Computed values

| crystal | symmetry | case | method | remark | substitution energy [eV] |
|---|---|---|---|---|---|
| Rb2LiInF6 | Fm-3m, #225 | substitutional barium impurity at the rubidium site, 1 in 8 | r²SCAN | - | -0.42 |
| ZrV2Ga4 | I4/mmm | Hf substituting for Zr, 1 in 4 | r²SCAN | - | 0.39 |
| chalcopyrite CuGaS2 | - | substitutional scandium impurity at the copper site, 1 in 10 | N12 | doubtful: it includes the strain energy of another functional's geometry | 0.59 |
| CdZn5Se4Te2 | Cm, #8 | substitutional gold impurity at the zinc site (site 5 of 5), 1 in 15 | GGA-PBEsol | - | 1.83 |
| MgPb4S5 | C2/m, #12 | substitutional aluminum impurity at the lead site (site 1 of 2), 1 in 12 | r²SCAN | - | 0.13 |
| Zr4RuN2 | Cmcm, #63 | substitutional scandium impurity at the zirconium site (next to 2 N and 2 Ru), 1 in 16 | r²SCAN | - | 0.21 |
| MgC2 | P42/mnm | Co substituting for Mg, 1 in 16 | r²SCAN | - | 2.35 |
| SrTa4O11 | P6322 | Ge substituting for O (site 3 of 3), 1 in 22 | HSE06 | - | 8.22 |
| Hf2Pt9Zn | P4/mmm | Zr substituting for Hf, 1 in 8 | SCAN+rVV10 | doubtful: it includes the strain energy of another functional's geometry | 0.18 |
| Au4AgIn3Bi2 | P3m1, #156 | substitutional magnesium impurity at the bismuth site (11-fold site), 1 in 6 | GGA-PBEsol | - | -0.79 |
| Bi4STe5 | P1 | As substituting for Te (site 5 of 5), 1 in 15 | r2SCAN+D3(BJ) | - | 1.16 |
| ZnBF5 | C2/c, #15 | substitutional gallium impurity at the zinc site, 1 in 4 | r2SCAN+D4 | doubtful: it includes the strain energy of another functional's geometry | 1.92 |
| Ga4Al3As7 | Imm2, #44 | substitutional phosphorus impurity at the arsenic site (site 4 of 7), 1 in 14 | HSE06 | - | -0.06 |
| BaCuSi2P3 | P21/m, #11 | substitutional aluminum impurity at the silicon site, 1 in 8 | N12 | doubtful: it includes the strain energy of another functional's geometry | 0.38 |
| TiNbCo4Al2 | P-4m2, #115 | substitutional zirconium impurity at the titanium site, 1 in 4 | OFR2 | doubtful: it includes the strain energy of another functional's geometry | 0.50 |
| CuBSe2 | C2/m, #12 | substitutional bismuth impurity at the selenium site (4-fold site), 1 in 16 | r²SCAN | - | 1.98 |
| L12 Pt3Ag | Pm-3m, #221 | substitutional zirconium impurity at the silver site, 1 in 8 | r2SCAN+SOC | - | -4.64 |
| ZrS | P4/nmm | W substituting for Zr, 1 in 16 | r2SCAN+SOC | doubtful: it includes the strain energy of another functional's geometry | 3.54 |
| Zr5CuSb3 | P63/mcm, #193 | substitutional hafnium impurity at the zirconium site (8-fold site), 1 in 20 | PET-MAD-S 1.6 (machine-learned potential) | - | 0.42 |
| HfSnS3Se | P-1, #2 | substitutional arsenic impurity at the sulfur site (site 1 of 3), 1 in 12 | rVV10 | - | 1.92 |
| Bi2Si3O9 | P63/m, #176 | substitutional cobalt impurity at the bismuth site, 1 in 4 | r²SCAN | - | 2.42 |
| Ba2HfTaO6 | Fm-3m, #225 | substitutional potassium impurity at the barium site, 1 in 8 | PET-OMAD-S (machine-learned potential) | - | 0.42 |
| Mg3Cd4S6Se | Cm | Ga substituting for Cd (site 1 of 4), 1 in 8 | HSE06 | - | 1.32 |
| C15 LaRh2 | - | substitutional silver impurity at the rhodium site, 1 in 16 | MACE-MPA-0 (machine-learned potential) | - | 0.78 |